Simulation summary

chromium gallium carbide MAX phase [P6$_{3}$/mmc, No. 194], point defect $\mathrm{Pb_{Ga}}$, 1-in-8 replacement by r2SCAN meta-GGA (remark: doubtful: the cells may be in different spin or electronic states, so their differences needn't come from the stated change) => energy of substitution 0.14 eV